Computed values

ωB97M-V/SMD//B3LYP-D4 predicts that the first transition state in the aqueous cleavage of the Sn-N bond of SnF3-NHSn(OH)3 (a cluster model of the oxidised surface of a nitride of Sn) by H2O2 (keeping its O-O bond) (3 further explicit waters, etchant at 1 mol/L, a path on which the metal first binds the new group; at this point: Sn-O forms) has a bond order (Wiberg) of the Sn–N linkage to the departing fragment of 0.59, an intrinsic atomic orbital (IAO) charge on the Sn center of 2.06 e, a partial charge on the leaving nitrogen from intrinsic atomic orbital analysis of -0.94 e and a forming-bond Sn–O Wiberg index of 0.08.